{"formula": "rhombohedral MnSc3S6", "sg": "R3", "case": "Zr on the Sc site (ZrSc) (site 1 of 3), 1 of 9 replaced", "xc": "r2SCAN", "N(E) within ~0.4 eV of EF [states/eV per atom]": 0.228, "electron spin polarization in an energy window around EF [%]": 98.43, "total magnetization of the cell [μ_B]": 13, "largest local magnetic moment (spin contribution) [μ_B]": 4.287}
{"formula": "orthorhombic Sc3As2Se", "sg": "Immm", "case": "(001) surface plane, 11.5 Å thin film", "xc": "r2SCAN", "N(E) within ~0.2 eV of EF [states/eV per atom]": 0.491}
{"formula": "Ba2CaPt7Al2", "sg": "C2/m", "case": "Cd substituting for Al, 1 in 6", "xc": "optB88-vdW", "N(E) within ~0.4 eV of EF [states/eV per atom]": 0.410}
{"formula": "La3Al3Si", "sg": "Imm2", "case": "(010) surface, 8.8 Å film", "xc": "r2SCAN+SOC", "remark": "doubtful: it includes the strain energy of another functional's geometry", "surface formation energy [J/m^2]": 1.2}
{"formula": "rhombohedral titanium dichloride", "sg": "R3m", "case": "nanosheet, 1-layer", "xc": "TASK", "valence band maximum below the vacuum level [eV]": 4.2}
{"formula": "tetragonal TaHfC2", "sg": "P4/nmm", "case": "(100) surface plane, 9.6 Å thin film", "xc": "PBEsol", "vacuum work function [eV]": 3.8}
{"formula": "Sc10In3Te3", "sg": "P-62m", "case": "Al substituting for In, 1 in 6", "xc": "r2SCAN", "substitution energy [eV]": 0.2}
{"formula": "L12-ordered Pt3Co", "case": "Bi on the Pt site (BiPt), 1 of 24 replaced", "xc": "PBEsol+DMFT", "maximum dynamically screened moment of a d shell in the paramagnetic state [μ_B]": 1.684, "largest instantaneous d-electron local moment [μ_B]": 1.938}